Q: What does GGA-PBEsol give for zinc-blende InSb (F-43m) (+3.6% uniaxial strain along [110])?
A: The total energy per atom referenced to zero strain is 6.769 meV/atom and the applied uniaxial stress (σ > 0 for tension) is 1.910 GPa.

Task: estimate the HSE result for AgLiHgSiS4 (I-4).
Answer: calculated band gap Eg 2.17 eV

Task: estimate the HSE result for F6ScY (Fm-3m, No. 225).
Answer: density 2.785 g/cm3, mean distance to the closest neighbouring atom 2.042 angstrom, cell parameter a 8.393 angstrom and average of the 6 shortest interatomic distances from the Sc site 2.024 angstrom

Task: estimate the GGA-PBEsol result for AlCaGe2In (P3m1, No. 156).
Answer: elastic tensor component C33 80.96 GPa, elastic tensor component C44 30.33 GPa, Poisson's ratio (Voigt–Reuss–Hill average) 0.254, longitudinal acoustic velocity (polycrystalline average) 4.542 km s⁻¹, S-wave velocity of the polycrystalline material 2.610 km s⁻¹ and Debye temperature derived from elastic moduli 304.1 K

Q: What does GGA-PBEsol give for Al5PAs4 (R3m) (remark: doubtful: two programs disagree under PBEsol)?
A: The orientationally averaged electronic relative permittivity εr,∞ is 9.250.

Task: estimate the MS2 result for Al2As2InP (P3m1, No. 156).
Answer: formation enthalpy -0.47 eV atom⁻¹

Task: estimate the GGA-PBEsol result for AlLa3O (Pm-3m, No. 221) (with the lattice vectors of La3SnO).
Answer: ħω_p (directional average) 4.021 eV and orientationally averaged ρλ figure of merit 16.98 10⁻¹⁶ Ω m²

Q: What does PET-OMAD-S (machine-learned potential) give for AgCuSnY2 (Amm2, No. 38)?
A: The V/N is 21.6 Å³ per atom.